Computed values

According to r2SCAN + SOC, C14H18Cl2N2O2Ti in Cc has a hole-band spin splitting of 0.00 meV and an energy separation of the spin-split conduction bands of 0.00 meV.
According to r2SCAN + SOC, C10H14O3Se in P-1 has a hole-band spin splitting of 0.00 meV, a linear-in-k valence-band spin-splitting parameter of 0.00 eV Å, an energy separation of the spin-split conduction bands of 0.00 meV and a CB spin-splitting coefficient α of 0.00 eV Å.
According to r2SCAN + SOC, ZrAc3K3S8 in R-3m has a hole-band spin splitting of 0.00 meV, a linear-in-k valence-band spin-splitting parameter of 0.00 eV Å, an energy separation of the spin-split conduction bands of 0.00 meV and a CB spin-splitting coefficient α of 0.00 eV Å.
At the r2SCAN + SOC level, CeCaNa2Br8 in P2/m shows a hole-band spin splitting of 0.00 meV, a linear-in-k valence-band spin-splitting parameter of 0.00 eV Å, an energy separation of the spin-split conduction bands of 0.00 meV and a CB spin-splitting coefficient α of 0.00 eV Å.
According to r2SCAN + SOC, WMg2SrN4 in Pmn2_1 has a hole-band spin splitting of 0.00 meV and an energy separation of the spin-split conduction bands of 0.00 meV.
At the r2SCAN + SOC level, C4H10O3S in P2_1/c shows a hole-band spin splitting of 0.00 meV, a linear-in-k valence-band spin-splitting parameter of 0.00 eV Å, an energy separation of the spin-split conduction bands of 0.00 meV and a CB spin-splitting coefficient α of 0.00 eV Å.
According to r2SCAN + SOC, Ni3Na2Se4 in Fmmm has a hole-band spin splitting of 0.00 meV, a linear-in-k valence-band spin-splitting parameter of 0.00 eV Å, an energy separation of the spin-split conduction bands of 0.00 meV and a CB spin-splitting coefficient α of 0.00 eV Å.
According to r2SCAN + SOC, Cs3Sb2Br6Cl3 in P-3m1 has a hole-band spin splitting of 0.00 meV, a linear-in-k valence-band spin-splitting parameter of 0.00 eV Å, an energy separation of the spin-split conduction bands of 0.00 meV and a CB spin-splitting coefficient α of 0.00 eV Å.
At the r2SCAN + SOC level, C9H6N12S4Zn4 in R3m shows a hole-band spin splitting of 0.00 meV and an energy separation of the spin-split conduction bands of 0.00 meV.
At the r2SCAN + SOC level, K3NaTe2O8 in P-3m1 shows a hole-band spin splitting of 0.00 meV, a linear-in-k valence-band spin-splitting parameter of 0.00 eV Å, an energy separation of the spin-split conduction bands of 0.00 meV and a CB spin-splitting coefficient α of 0.00 eV Å.
At the r2SCAN + SOC level, Al16Si2B6O37 in C2/m shows a hole-band spin splitting of 0.00 meV, a linear-in-k valence-band spin-splitting parameter of 0.00 eV Å, an energy separation of the spin-split conduction bands of 0.00 meV and a CB spin-splitting coefficient α of 0.00 eV Å.
According to r2SCAN + SOC, C7H10FO7PS in P-1 has a hole-band spin splitting of 0.00 meV, a linear-in-k valence-band spin-splitting parameter of 0.00 eV Å, an energy separation of the spin-split conduction bands of 0.00 meV and a CB spin-splitting coefficient α of 0.00 eV Å.